Computed values

monoclinic Mg2Zn4S5Se (Cm), neutral Mg vacancy defect (Vac_Mg) (site 1 of 2), relative to the pure elements, supercell of 36 atoms by r2SCAN+D3(BJ)-ATM => formation enthalpy 6.19 eV
tetragonal Co2PtNi (P4/mmm), neutral Pt vacancy defect (Vac_Pt), relative to the pure elements, supercell of 32 atoms by MACE-MPA-0 (machine-learned potential) => formation enthalpy 2.24 eV
laitakarite (Bi4Se3) (R-3m) by HSE06+D3(BJ) => calculated ε(lowest unoccupied) − ε(highest occupied) 0.038 eV
monoclinic Au3CuIn (P2_1/c), (110) slab, 8.7 Å slab by DFT (PBEsol) => mean distance to the closest neighbouring atom 2.647 angstrom, geometric slab thickness excluding atomic radii 7.383 angstrom, min. internuclear distance 2.556 angstrom
ZrNiBi (F-43m), (110) surface, 4.4 Å film by HSE06 hybrid DFT => DOS within ~0.2 eV of E_F 1.199 states/eV per atom
tetragonal HfNb2Si2 (P4/mbm), (100) slab, 10.2 Å slab by HISS+SOC => calculated bandgap energy 0.00 eV
trigonal HgZn3Se2Te2 (P3m1), Bi substitutional on Se (Bi_Se) (next to 4 Zn), on 1 of 8 sublattice sites by HSE03 => calculated widest DOS gap near the Fermi level E_F 0.628 eV, calculated ε(lowest unoccupied) − ε(highest occupied) 0.000 eV
MoVW2Se8 (P2) by rev-vdW-DF2 => average volume per atom 21.1 A^3/atom
orthorhombic Rb2H2SeO2Cl4 (Cmc2_1), N substitutional on O (N_O) (3-fold site), on 1 of 8 sublattice sites by HSE06 hybrid DFT (remark: doubtful: it includes the strain energy of another functional's geometry) => substitutional energy 5.14 eV
Hf4ZnInN2 (P-6m2) by TASK => DOS within ~0.4 eV of E_F 0.279 states/eV per atom
hexagonal SrAg4Zn (P-6m2) by HSE06 hybrid DFT => DOS within ~0.4 eV of E_F 0.328 states/eV per atom
Sr3Cd2P4 (C2/m) by HSEsol => calculated widest DOS gap near the Fermi level E_F 0.222 eV, calculated ε(lowest unoccupied) − ε(highest occupied) 0.222 eV
GaAl3Sb4 (P3m1), Si substituting for Ga, 1 in 4 by PET-OMAD-S (machine-learned potential) => substitutional energy 0.77 eV
monoclinic Sc3As2Se (C2/c) by DFT (PBEsol) => calculated bandgap energy 0.00 eV
monoclinic TaMo3Se8 (Pm) by r2SCAN meta-GGA => DOS within ~0.4 eV of E_F 0.305 states/eV per atom
orthorhombic NbRhP (Pnma) by DFT-LDA => calculated bandgap energy 0.00 eV; vs measured: band gap 0 eV (C37 (Co2Si type), a metal, no gap)
tetragonal La6SnGe (P4/mmm), neutral La vacancy defect (Vac_La) (next to 8 La and 4 Sn), relative to the pure elements, supercell of 32 atoms by DFT (PBEsol) => formation enthalpy 1.51 eV
monoclinic InGaBP3 (Cm), (010) slab, 3.7 Å slab by r2SCAN meta-GGA => E_vac − E_CBM 3.66 eV
Co7Ge3 (C2/m), (110) surface, 14.3 Å film by HSE06 hybrid DFT => DOS within ~0.2 eV of E_F 0.168 states/eV per atom, spin polarization near E_F 32.54 %, largest on-site spin moment 1.984 Bohr magnetons
tetragonal ZIS (P-42m) by HLE17 => conduction-band effective mass 0.26 mₑ
orthorhombic rubidium difluoroiodate (Pca2_1), (100) slab, 8.4 Å slab by DFT (PBEsol) => E_surf 0.20 J m⁻²
rhombohedral Sr4SnO6 (R-3c), Bi substitutional on Sn (Bi_Sn), on 1 of 4 sublattice sites by r2SCAN meta-GGA => substitutional energy 3.19 eV
LiBaBi (P4/nmm), (100) surface, 10.0 Å film by r2SCAN meta-GGA => calculated bandgap energy 0.83 eV
tetragonal Ir2Co (I4/mmm) by HSE06 hybrid DFT (remark: doubtful: it includes the strain energy of another functional's geometry) => formation enthalpy -0.02 eV atom⁻¹
Rb2AgCoCl6 (P-3m1) by DFT (PBEsol) => average volume per atom 26.5 A^3/atom
monoclinic Cu2Ga4P2SeS3 (C2) by r2SCAN+D3(BJ)-ATM => formation enthalpy -0.64 eV atom⁻¹
rhombohedral GaAl6Sb7 (R3m), neutral Ga-on-Sb antisite (Ga_Sb) (site 2 of 7), relative to the pure elements, supercell of 42 atoms by PET-OMat-S (machine-learned potential) => formation enthalpy 1.76 eV
tetragonal Mn2Co4ZnIn (P4/mmm) by DFT (PBEsol) => density 9.188 g/cm³, mean distance to the closest neighbouring atom 2.462 angstrom, mean bond length at the Zn site for 8-fold coordination 2.433 angstrom, mean bond length at the In site for 8-fold coordination 2.549 angstrom
orthorhombic MoW3O8F8 (Imm2) by r2SCAN+rVV10 (remark: doubtful) => reciprocal of the direction-averaged inverse hole effective mass 1.684 mₑ
orthorhombic scandium(III) sulfide (Fddd), Ru substitutional on Sc (Ru_Sc) (site 2 of 2), on 1 of 16 sublattice sites by HISS => calculated ε(lowest unoccupied) − ε(highest occupied) 2.167 eV, total magnetization of the cell 1 Bohr magnetons, largest on-site spin moment 0.852 Bohr magnetons
Ni2ZnAl2 (P-3m1), neutral Ni vacancy, 30-atom cell by AM05 => DOS within ~0.4 eV of E_F 0.421 states/eV per atom
monoclinic Mg2Pd2Ga3 (C2/m), (001) slab, 12.4 Å slab by WC => work function 4.00 eV